Simulation summary

According to r2SCAN+rVV10, Zr(NMe2)4 adsorbed on Si0.5Ge0.5(100)-(2×1), with one Cl on each dimer atom (coverage 0.82 per nm², intact) (remark: the gap nearly closes, so it's sensitive to the cell and method; one random arrangement of the alloy; at best metastable, as a reacted form is lower in r2SCAN+rVV10) has a distortion energy of the surface on adsorption of 0.01 eV, an adsorbate distortion energy of 0.01 eV, an interaction energy between the distorted adsorbate and distorted surface of -0.64 eV and a non-local van der Waals contribution to the adsorption energy of -0.47 eV.
According to r2SCAN+rVV10, Hf<sub>0.5</sub>Zr<sub>0.5</sub>O<sub>2</sub> (polar orthorhombic, No. 29) doped with Al and Ta on 6.25% and 6.25% of the cation sites respectively (clamped to the polar phase's (001) plane at +2% biaxial strain, in its own lowest orientation, one quasi-random Hf14Zr14Al2Ta2O64 cell) has a volume/cation of 33.81 Å^3 and a (σ<sub>xx</sub> + σ<sub>yy</sub>)/2 with z along the plane normal, tensile positive of 4.8 GPa.
According to DFT (PBEsol), a 3-atom Mn cluster on monolayer 1T-SnS2 (lowest form found, including any reaction with the surface) (remark: the same calculation in r2SCAN+rVV10 missed its lab check; it reacts with the surface, and a lower structure may well be missing) has a cluster binding energy per atom vs. separated adatoms on the surface (positive = bound) of 0.39 eV and an E<sub>b</sub> = (E<sub>slab</sub> + n E<sub>atom</sub> − E<sub>cluster</sub>/slab)/n of 4.31 eV.
According to r2SCAN meta-GGA, an In atom (bonded to 5 O and 1 H; to 5 O without the defect; 1.88 Å from the defect) at an O vacancy with one H 2.3 Å away (charge -1; as H on metal; the missing O was bonded to 1 Ga and 3 Zn; the metals nearest to the vacant site are Ga at 1.5 Å, Zn at 1.7 Å, Zn at 1.7 Å, Zn at 2.6 Å and In at 3.4 Å) in amorphous 1:3:6 indium-gallium-zinc oxide (remark: such values missed their lab check, which had only other elements; a learned potential made the glass; metals trap two of the electrons, and in HSE06 such forms are almost never as stable as charge +1) has a nuclear quadrupole interaction constant C_Q(¹¹⁵In) of -103 MHz and a η<sub>Q</sub> of 0.81.
According to DFT (PBEsol), the band of the bend of OH bonded to two Zr (mixed with the symmetric Zr-O stretch of OH bonded to two Zr; antisymmetric Zr-O stretch of OH bonded to two Zr; the 4th highest in wavenumber of 4 such; one mode per cell) at the reacting site before the step O-H* + SiMe3(NMe2) → O-SiMe3* + HNMe2 on hydroxylated (001) face of monoclinic-phase ZrO<sub>2</sub> with bridge-bonded OH at an areal density of 7.5 nm⁻² (1.1 nm² cell) (remark: such values missed their lab check in r2SCAN+rVV10; less sure, as it couples to atoms that were held) has a harm. freq. of 481 cm^-1.
At the PBEsol on HSE06 geometries level, substitutional cobalt on the titanium site (CoTi) in tetragonal O<sub>3</sub>SrTi (No. 140) (charge -2, spin 3/2, about Ci symmetry, nucleus: Ti with 6 O at 1.82 to 2.05 Å, 3.85 Å from the atom with the most spin, mean of 2 alike) (remark: hardly checked against measurements for such a metal; some of the distortion may be the host's own) shows an isotropic HFCC of titanium-47 of -1.83 MHz and a dipolar hyperfine constant T for ⁴⁷Ti (A∥ = a<sub>iso</sub> + 2T) of -0.30 MHz.
At the LAK on r2SCAN geometries level, a Zn atom (bonded to 4 O; 3.53 Å from the defect) (the higher in coupling of 2 such) at an O vacancy holding one H (charge -1; as H on metal; the missing O was bonded to 2 Ga and 1 Zn; nearest metals Ga at 1.7 Å, Ga at 2.0 Å, Zn at 2.2 Å, Ga at 3.6 Å and Ga at 3.6 Å) in amorphous gallium zinc oxide with an atomic Ga:Zn ratio of 1:1 (remark: such values missed their lab check; a learned potential made the glass; metals trap two of the electrons; the sign means little, as η is near 1) shows a ⁶⁷Zn quadrupole coupling C_Q (eQV_zz/h) of 17.9 MHz.
According to LDA on r2SCAN+rVV10 geometries, a free-standing wurtzite (P6_3mc) GaN(0001) slab with 6 cation layers (2×2 cell, with 4 × (F⁻ added on the positive face and H⁺ added on the negative face) per 35 Å² cell) (remark: not checked against measurements; the relaxation didn't fully converge; unsure, as the film's gap is nearly or fully closed in r2SCAN+rVV10; includes the effect of the field from its faces' net charge) has a slab energy in excess of the bulk crystal and free HF at 0 K, divided by the total area of both surfaces of 0.173 J m⁻², an energy with respect to bulk wurtzite (P63mc) and gas-phase HF at 0 K of 31.7 meV per cation and a HF adsorption energy per pair of charges placed on the faces, relative to the clean slab (negative if exothermic) of -3.343 eV.
At the LAK on r2SCAN geometries level, an O atom (bonded to 2 Ga and 2 Zn at 1.81 to 2.25 Å) in amorphous gallium zinc oxide with an atomic Ga:Zn ratio of 5:1 (defect-free, quenched sample 8) (remark: such values missed their lab check; a learned potential made the glass; the sign means little, as η is near 1) shows an electric quadrupole coupling constant C_Q of the O-17 nucleus of -2.67 MHz.
According to DD-PBE0 on HSE06 geometries, the titanium-silicon pair (TiSi–SiC) in 4H-CSi (4H polytype, charge +3, spin 1/2, on the quasi-cubic site of C and the quasi-cubic site of Si, about Cs symmetry, nucleus: Si with 3 C at 1.87 to 1.91 Å, 2.65 Å from the atom with the most spin, mean of 2 alike) (remark: the ground state is unsure; the isotropic part lacks core polarization) has a ²⁹Si isotropic hyperfine coupling constant of -41.6 MHz and an axial spin-dipolar term b of the ²⁹Si A-tensor (A∥ = a<sub>iso</sub> + 2b) of -13.5 MHz.
At the r2SCAN meta-GGA level, C on N's site with added H near the interface of pseudomorphic Al0.25Ga0.75N on GaN(0001) (3.6 Å into the Al0.25Ga0.75N from interface 1, the Ga face, (0001), of GaN against Al0.25Ga0.75N) (remark: one site in one model; not checked against measurements) shows a detachment energy of hydrogen as a free atom, with the charge state staying at 0 of 3.33 eV, an energy gain upon attaching an isolated hydrogen atom with the electron chemical potential at the VBM of GaN of 3.33 eV, an energy cost of removing the bound H as a free atom with E<sub>F</sub> at mid-gap of GaN of 2.61 eV and an energy released on binding a free H atom with the Fermi level at the bottom of the GaN conduction band of 1.43 eV.
According to harmonic transition-state theory on optB88-vdW//rev-vdW-DF2, the reaction RhCl(CO)* → RhCl* + CO* on Rh(211) precovered with 5.6 CO per nm² (1.07 nm² cell) (remark: the same calculation in rev-vdW-DF2 missed its lab check on clean surfaces' barriers; an adsorbed state may be short-lived; the saddle has no imaginary mode on a rigid slab; the saddle is mainly another motion than the bond's breaking) has a base-10 logarithm of the forward reaction rate constant in s⁻¹ at 200 °C of 10.9, a base-10 logarithm of the forward reaction rate constant in s⁻¹ at 300 °C of 11.1 and a base-10 logarithm of the forward reaction rate constant in s⁻¹ at 400 °C of 11.3.
According to HSE06-D3(BJ)//r2SCAN+rVV10, the reaction O-SiMe(OMe)2* + O3 → O-Si(OMe)2(OOOMe)* (oxidant's insertion; following O-H* + SiMe(OMe)3 → O-SiMe(OMe)2* + MeOH; the grafted Si is bonded to one O of the surface) on α-cristobalite SiO2(101) with 4.9 single silanols per nm² (1.63 nm² cell) (remark: not checked against measurements; other bonds change too) has a reaction energy relative to the separated reactants of -2.74 eV.
At the r2SCAN meta-GGA level, C on O's site next to Ga on Al's site in alpha-Al2O3 (R-3c) (charge +3, C1 symmetry, local vibrational mode: the highest of 2) (remark: its lab check passed, but had no case like this) shows a harm. freq. of 1059 cm^-1, a harmonic frequency with ¹³C substituted for ¹²C at the defect C atom of 1032 cm^-1 and a harmonic wavenumber after ¹⁶O → ¹⁸O isotopic substitution of one oxygen atom 1.41 Å from the defect's carbon of 1045 cm^-1.
At the r2SCAN + T-matrix and Boltzmann transport level, sodium at an interstitial site (Na<sub>i</sub>) in MgO (charge +1, no free-carrier scattering, 1e20 defects/cm³) (remark: this method missed its lab check on dopants that give free carriers; the defect's scattering is probably a little low) shows an average phonon-defect scattering rate at 2 THz due to force-constant changes only of 1300 ns⁻¹, an average phonon-defect scattering rate at 3 THz due to force-constant changes only of 500 ns⁻¹, an average phonon-defect scattering rate at 4 THz due to force-constant changes only of 310 ns⁻¹, an average phonon-defect scattering rate at 6 THz due to force-constant changes only of 340 ns⁻¹, an average phonon-defect scattering rate at 8 THz due to force-constant changes only of 180 ns⁻¹ and an average phonon-defect scattering rate at 12 THz due to force-constant changes only of 300 ns⁻¹.
At the LAK on r2SCAN geometries level, a Zn atom (bonded to 5 O; to 4 O without the defect; 3.48 Å from the defect) at interstitial H (charge -1; as a hydroxyl; nearest metals Zn at 2.3 Å, Zn at 2.7 Å, Zn at 2.7 Å, Ga at 2.8 Å and In at 2.8 Å) in amorphous 1:1:4 indium-gallium-zinc oxide (remark: such values missed their lab check; a learned potential made the glass; metals trap two of the electrons, and in HSE06 such forms are almost never as stable as charge +1; includes a lasting rearrangement of the glass) shows a ⁶⁷Zn quadrupole coupling C_Q (eQV_zz/h) of -12.2 MHz.
According to harmonic transition-state theory on rev-vdW-DF2, the reaction Ru(acac)2(CO)2* → Ru(acac)2(CO)* + CO* on Ru(0001) precovered with 5.0 CH3 per nm² (1.59 nm² cell, acac: acetylacetonate) (remark: this method missed its lab check on clean surfaces' barriers; any barrier to entering the layer is left out; may be too fast, as any rise to the separated fragments isn't counted) has a log₁₀ of the reaction probability per gas-surface collision at 300 °C, without blocking by the layer of 0.0.
At the RPBE on r2SCAN geometries level, Sn substituted at the W position in non-crystalline W<sub>39</sub>Si<sub>23</sub>N<sub>38</sub> (mean over sites) (remark: not checked against measurements; a learned potential made the glass; some hops end in hardly any well; sites were chosen for an easy hop of the host's atom) shows an activation barrier for a jump into an adjacent vacant W site of 1.24 eV.
At the r2SCAN+rVV10 level, the reaction SiH3* → SiH3(g) (desorption of a radical) at a surface C atom on otherwise H-terminated diamond (110) surface (a neighbouring C bears H, 1.07 nm² cell) (remark: not checked against measurements) shows an E<sub>des</sub> of 2.64 eV.
At the r2SCAN+rVV10 level, wurtzite-type GaN with indium substituted on 16.7% of the cation sites ((0001) film at +1% biaxial strain, one quasi-random Ga40In8N48 cell, lowest unconstrained path found for polarization reversal in 48 formula units) (remark: not checked against measurements) shows a polarization reversal barrier of 113.3 meV per formula unit.
At the rev-vdW-DF2 level, the band of the N-H stretch of weakly hydrogen-bonded NH bonded to two Si (one mode per cell) at the reacting site after the step N-HfCl3* + N2H4 → N-HfCl2(NHNH2)* + HCl (earlier: HfCl4 binds at N-H and loses Cl as HCl) on β-Si<sub>3</sub>N<sub>4</sub>(0001) with 6.0 NH<sub>2</sub>/nm² and 6.0 NH/nm² (1.5 nm² cell) (remark: such values missed their lab check in r2SCAN+rVV10; the product may have lower forms) shows a harm. freq. of 3322 cm^-1.
At the r2SCAN on r2SCAN+rVV10 geometries level, intact adsorbed SiMe3Cl on clean InP(110) (coverage 0.68 per nm²) shows an adsorption-induced vacuum level shift ΔE<sub>vac</sub> (relative to the surface without adsorbate) of -0.76 eV.
According to PBEsol ΔSCF on r2SCAN geometries, an O atom (bonded to 2 Hf at 1.96 to 1.98 Å with an angle of 107°; 2.3 Å from the defect's centre; 3.4 Å into the monoclinic HfO2(001) from the electrode's outer plane) at an O vacancy (2.1 Å into the monoclinic HfO2(001) from the electrode's outer plane) in a stack of TaC(001)/m-HfO<sub>2</sub>(001)/TaC(001) MIM structure (remark: atoms' shifts narrowly missed their lab check; one small model of the interface; the stack has a lower, rebuilt form; atoms move off their sites; the shift's zero is unsure by a few tenths of an eV) has a ΔE<sub>B</sub>(O 1s) with respect to the mean E<sub>B</sub> 3 to 5.5 Å from the metal in monoclinic HfO<sub>2</sub>(001) without the defect of -0.73 eV, an O 1s ΔBE, initial-state part (ref. mean line 3–5.5 Å from the metal in defect-free m-HfO<sub>2</sub>(001)) of -0.61 eV and a final-state relaxation contribution to the O 1s binding energy shift relative to the average for atoms 3 to 5.5 Å from the metal in pristine monoclinic HfO<sub>2</sub>(001) of -0.12 eV.
At the PBE0-D3(BJ)/SMD//B3LYP-D4 level, the aqueous cleavage of the Sn-O bond of Sn(CH3)2(OH)-OSn(OH)2CH3 (a cluster model of a tin-oxo resist) by water (3 further explicit waters, in pure water, hydrolysis) (remark: this method missed its lab check; no saddle was found, so a constrained structure stands in for it; includes the metal's uptake of water; the metal may hold too few waters; forms with a further bridge, which can be much lower, were left out) shows a ΔG<sub>TS</sub> relative to the free reactants for Sn–O bond scission at 25 °C of 18.7 kJ mol⁻¹.
At the HSE06 hybrid DFT level, Zn-on-Hf substitutional defect near the amorphous HfO<sub>2</sub>/amorphous InGaZnO<sub>4</sub> heterointerface (2.6 Å into the amorphous HfO2 from interface 2, at a site bonded to 6 O) (remark: one site in one model; includes a wider rearrangement of the stack; involves a charge at which the stack's own anions bond to each other; not converged with the cell's size; this method missed its lab check; includes rebonding) shows a ΔQ between the relaxed geometries of charge states +1 and -2 of 22.2 amu^½ Å.
At the ωB97M-V//ωB97X-D3(BJ) level, the product complex of the gas-phase abstraction Ni(tmeda)Cl2 + O → Ni(CH3N(CH2)CH2CH2N(CH3)CH3)Cl2 + OH (triplet; tmeda: tetramethylethylenediamine) (remark: not checked against measurements; spin-contaminated) shows a relative enthalpy at 298 K (vs. separated reactants) of -131.5 kJ mol⁻¹.
At the harmonic transition-state theory on optB88-vdW//rev-vdW-DF2 level, the reaction ZrCp2Cl2* + AlI3* → ZrCp2Cl* + AlClI3* on Al-terminated D023-ZrAl3(110) (remark: the same calculation in rev-vdW-DF2 missed its lab check on barriers; only an estimate, as no saddle converged; further bonds break past the saddle) shows a log10 of the site-normalized backward rate constant in s⁻¹ at unit coverages, 300 °C of 12.7.
At the r2SCAN+rVV10 level, the etch step HF(g) → F (on 3 Zn) + H (on 1 O), with the surface's O-Zn parted (HF splitting its H-F bond, starting over Zn and O) on fluorinated w-ZnO(10-10) bearing 11.9 F per nm² (1.34 nm² cell) (remark: the surface is metastable, as it has a lower form) shows a ΔZPE_ads (before reaction) of 0.08 eV and a ZPE correction to ΔE<sub>rxn</sub> (product relative to separated reactants) of 0.11 eV.
According to ωB97M-V//ωB97X-D3(BJ), the ligand redistribution MoBr<sub>4</sub>(g) + SiH<sub>2</sub>Cl<sub>2</sub>(g) → MoHBr<sub>3</sub>(g) + SiHBrCl<sub>2</sub>(g) (remark: not checked against measurements; part of the path wasn't followed, so the barrier may be higher) has a transition-state enthalpy at 298 K relative to the separated reactants, triplet path of 90.8 kJ mol⁻¹.
According to DD-PBE0 on HSE06 geometries, the chlorine-selenium pair (Cl<sub>i</sub>–Se<sub>Si</sub>) in Si (charge 0, spin 1/2, about Cs symmetry, nucleus: Si with 4 Si at 2.35 to 2.36 Å, 4.65 Å from the atom with the most spin, mean of 2 alike) (remark: probably depends on the cell's size; sensitive to the k-mesh; the isotropic part lacks core polarization) has a ²⁹Si isotropic hyperfine coupling constant of -22.4 MHz and an axial spin-dipolar term b of the ²⁹Si A-tensor (A∥ = a<sub>iso</sub> + 2b) of -0.16 MHz.
At the HSE06 ΔSCF on r2SCAN+rVV10 geometries level, a C atom (in C5H7O2; bonded to O and 2 C; one of 2 alike) of reacted acetylacetone (enol) (split into C5H7O2 (on Hf) and H (on O)) on bare amorphous HfO2 (coverage 0.84 per nm²) (remark: its lab check passed, but had no case like this; one small patch, and a learned potential made the glass; other products may be lower; less sure, as electrons probably drifted into a level that the hole pulls down) shows a C 1s binding energy (referenced to the vacuum level of the adsorbate-free surface, calibrated to one measured line) of 293.27 eV.
According to DFT-LDA, rocksalt Al<sub>0.75</sub>Sc<sub>0.25</sub>N co-doped with 8.33% Si on the cation sublattice and 8.33% C on the anion sublattice (stress-free, one quasi-random Al32Sc12Si4C4N44 cell) (remark: the same calculation in r2SCAN+rVV10 missed its lab check) has a ΔE vs. wurtzite (B4) of 150.1 meV per formula unit.